First-principles data

* ScGa₂AlO₆ (R3, No. 146), shear strain of +2.4% between the [112̄0] and [11̄00] directions: revPBE harmonic mean of the directional hole effective masses 2.027 m_0
* Ag₁₄Mn₂O₉ (P3, No. 143): PBE+U net magnetization 0.0 μB per atom
* Sn₃S₅Se (P3m1, No. 156): PBEsol+D3(BJ) (remark: doubtful: it includes the strain energy of another functional's geometry) E_form -0.6 eV atom⁻¹
* ZnSiH₆ (Imma, No. 74): PBEsol harmonic mean of the directional hole effective masses 0.519 m_0